{"compound": "bare W(110)", "system": "surface W atom (bonded to H and 10 W, and to C of the adsorbate; level with the adsorbate-free surface's top heavy atom; one of 3 alike) beside intact adsorbed (2,4-dimethylpentadienyl)(ethylcyclopentadienyl)ruthenium, coverage 0.88 per nm²", "method": "RPBE ΔSCF on r²SCAN+rVV10 geometries", "remark": "its lab check passed, but had no case like this; partly dissociated, with a bond stretched by over 18%", "W 4f7/2 binding energy (referenced to the Fermi level, calibrated to one measured line) [eV]": 31.23, "W 4f7/2 binding energy shift relative to the substrate peak [eV]": -0.16}